Crystal, System, Functional, Remark, Result
amorphous InGaZnO4, "O atom (of a hydroxyl; neighbours Zn at 1.93 Å (which has 4 O), In at 2.08 Å (6 O); H at 0.986 Å; 0.99 Å from the defect) at interstitial H (charge +1; as a hydroxyl; nearest metals Zn at 2.5 Å, In at 2.6 Å, Ga at 3.0 Å, In at 3.0 Å and In at 3.2 Å)", r2SCAN with a full core hole, such values missed their lab check; a learned potential made the glass; includes a lasting rearrangement of the glass, "shift in the O K-edge absorption threshold with respect to the same atom without the defect 1.44 eV; O K-edge XANES centroid shift (same atom, with defect minus without) 0.94 eV"
α-cristobalite SiO2(101) surface with 4.9 NH2/nm², "band of the N-H stretch of NH2 bonded to Hf and Si (the lower in wavenumber of 2 such; one mode per cell) at the reacting site after the step N-H* + HfCl4 → N-HfCl3* + HCl, slab model with a cell area of 1.6 nm²", GGA-PBEsol, one of several forms of this termination; the product may have lower forms, bond length averaged over the stretching bonds 1.035 Å